DFT results

Nd4O4Se3 (Amm2)
functional: r2SCAN meta-GGA
powder d_eff: 27.3 pm/V
d_max for E(2ω) ∥ E(ω): 48.7 pm/V
Miller's delta: 0.109 pm/V

wurtzite-stannite Cu2CdSiS4
functional: r2SCAN meta-GGA
powder d_eff: 2.96 pm/V
d_max for E(2ω) ∥ E(ω): 6.72 pm/V
Miller's delta: 0.016 pm/V

InGaS3 (P6_1, no. 169)
functional: r2SCAN meta-GGA
powder d_eff: 4.96 pm/V
d_max for E(2ω) ∥ E(ω): 10.6 pm/V
Miller's delta: 0.057 pm/V

PtSiS (Pca2_1, no. 29)
functional: r2SCAN meta-GGA
powder d_eff: 3.04 pm/V
d_max for E(2ω) ∥ E(ω): 7.03 pm/V
Miller's delta: 0.002 pm/V

Sn(PF6)F (P1)
functional: r2SCAN meta-GGA
powder d_eff: 0.22 pm/V
d_max for E(2ω) ∥ E(ω): 0.41 pm/V
Miller's delta: 0.064 pm/V

LiBaB3S6 (Cc, no. 9)
functional: r2SCAN meta-GGA
powder d_eff: 4.03 pm/V
d_max for E(2ω) ∥ E(ω): 6.42 pm/V
Miller's delta: 0.153 pm/V

ordered CdSn0.5Si0.5P2 (I-4, no. 82)
functional: r2SCAN meta-GGA
powder d_eff: 82.0 pm/V
d_max for E(2ω) ∥ E(ω): 112 pm/V
Miller's delta: 0.109 pm/V

ZnGaAlS4 (I-4, no. 82)
functional: r2SCAN meta-GGA
powder d_eff: 9.50 pm/V
d_max for E(2ω) ∥ E(ω): 13.0 pm/V
Miller's delta: 0.138 pm/V